r²SCAN+rVV10 gives a freestanding (110)-oriented cubic Fm-3m HfO2 thin film with a thickness of 8 cation layers (2 H2O(ads) per side per cell, cell area 36 Å²) (remark: not checked against measurements; the film left that phase as it relaxed, and what it became depends on the search) a surface relaxation of the metal-layer spacing d_1,2 compared with the bulk crystal (first layer outermost, mean of both surfaces) of -16.2 %, a surface relaxation of the metal-layer spacing d_2,3 compared with the bulk crystal (first layer outermost, mean of both surfaces) of 17.6 %, a surface relaxation of the metal-layer spacing d_3,4 compared with the bulk crystal (first layer outermost, mean of both surfaces) of -11.8 % and a surface relaxation of the metal-layer spacing d_4,5 compared with the bulk crystal (first layer outermost, mean of both surfaces) of 15.6 %.

r²SCAN+rVV10 predicts that a freestanding (010)-oriented ZrO2 thin film 6 cation layers thick, cut from the ferroelectric orthorhombic Pca2_1 phase (polar c axis, +3% in-plane biaxial strain, unpassivated) (remark: this method missed its lab check; it may have no barrier to the lower form; only metastable) has a surface relaxation of the metal-layer spacing d_1,2 compared with the bulk crystal (first layer outermost, mean of both surfaces) of -5.4 %, a surface relaxation of the metal-layer spacing d_2,3 compared with the bulk crystal (first layer outermost, mean of both surfaces) of 0.7 % and a surface relaxation of the metal-layer spacing d_3,4 compared with the bulk crystal (first layer outermost, mean of both surfaces) of -2.2 %.